{"formula": "CaFeSi2O6 hedenbergite", "xc": "r2SCAN+D3", "remark": "in its own antiferromagnetic order", "net spin moment [μB/atom]": 0.00}
{"formula": "chalcopyrite copper iron disulfide", "xc": "r2SCAN", "remark": "in its own antiferromagnetic order", "net spin moment [μB/atom]": 0.00}
{"formula": "KEuPSe4", "sg": "P21/m", "xc": "r2SCAN+rVV10", "remark": "in its own antiferromagnetic order", "net spin moment [μB/atom]": 0.00}
{"formula": "β-Ti3Au", "xc": "HSE06+D3", "net spin moment [μB/atom]": 0.02}